[DD-PBE0 on HSE06 geometries] GaN, K_{Ga}, charge +1, spin 3/2, about Cs symmetry, nucleus: Ga with 4 N at 1.95 Å, 2.79 Å from the atom with the most spin (remark: a state with opposed spins is lower; the ground state is unsure): ⁶⁹Ga quadrupole coupling constant = -1.11 MHz, net spin within the atom's Voronoi cell = -0.003 electrons
[RPBE//r2SCAN+rVV10] α-cristobalite SiO2(101) with 4.9 single silanols per nm², reaction O-Zr(C5H5)(NMe2)2* + H2O2 → O-Zr(C5H5)(NMe2)(OOH)* + HNMe2 (co-reactant's ligand exchange; following O-H* + ZrCp(NMe2)3 → O-Zr(C5H5)(NMe2)2* + HNMe2; the grafted Zr is bonded to one O of the surface), 1.63 nm² cell (remark: not checked against measurements): initial-state adsorption energy ΔE_ads (negative if energetically favourable) = 0.55 eV, overall reaction energy ΔE (isolated reactants → isolated products) = -0.97 eV, E(separated products) − E(separated reactants) at the best site found = -1.13 eV, ΔE (separated reactants → adsorbed products, before desorption) = -0.49 eV, ΔE_des (gaseous product) = -0.48 eV
[DFT-HSE06] bixbyite In2O3 [Ia-3, cubic], Ga_{In}–V_{In} center, lowest-energy configuration for each charge state (remark: its two charges lie on unlike sites or axes; not checked against measurements): (−/3−) transition level above the valence band = 2.25 eV
[r2SCAN+rVV10] orthorhombic antipolar ZrO2 (space group No. 61, Pbca) containing gallium on 6.25% of its cation sites and charge-balancing oxygen vacancies on 1.56% of its O sites, +3% biaxial strain relative to the polar phase's (001) plane, lowest-energy orientation for this phase, one Zr30Ga2O63 SQS cell (remark: not checked against measurements; the polar phase is strongly distorted): energy relative to the polar orthorhombic Pca2_1 film = 2.3 meV per formula unit
[HISS] H at an O vacancy site in amorphous In La oxide with In and La in the atomic ratio 5:1 (remark: a learned potential made the glass; not checked against measurements): SD over sites of the vacancy-filling reaction energy per H atom, H2 gas as source, charge 0 before and +1 after filling, E_F = E_CBM = 0.37 eV, SD over sites of the vacancy-filling reaction energy per H atom, H2 gas as source, charge +2 before and +1 after filling, E_F = E_CBM = 0.16 eV
[LAK on r2SCAN geometries] glassy Ga2O3, Ga atom (bonded to 5 O; 3.89 Å from the defect) at interstitial H (charge +1; as a hydroxyl; nearest metals Ga at 2.4 Å, Ga at 2.5 Å, Ga at 3.0 Å, Ga at 3.1 Å and Ga at 3.2 Å) (remark: such values missed their lab check; a learned potential made the glass; the sign means little, as η is near 1): gallium-71 quadrupolar coupling C_Q = 9.0 MHz
[RPBE] cubic AlFe [Pm-3m, cubic], [111] tensile deformation with full transverse and shear relaxation (remark: the same calculation in r2SCAN missed its lab check; in r2SCAN an instability sets in before the peak): ideal tensile strength σ_ideal at the first Cauchy stress maximum = 26.1 GPa
[ωB97M-V/SMD//B3LYP-D4] aqueous-phase scission of the titanium–oxygen bond in Ti(OH)3-OTi(OH)3 (a molecular model for TiO2) by H3PO4, 2 additional explicit water molecules, 1 M etchant, pathway in which the metal first binds the incoming group (remark: this method missed its lab check; B3LYP-D4 and ωB97M-V disagree, so the saddle may be misplaced; the metal has fewer neighbors than in many solids, so may react far more easily than its film; the metal may hold too few waters; ωB97M-V's barriers on metals are below measured ones; forms with a further bridge, which can be much lower, were left out): Gibbs free energy barrier at 25 °C (largest rise from the reactants or any preceding minimum, including off-path minima) = 55.6 kJ mol⁻¹, log10(k_Eyring/s⁻¹) per bond at 25 °C with 1 mol/L etchant = 3.1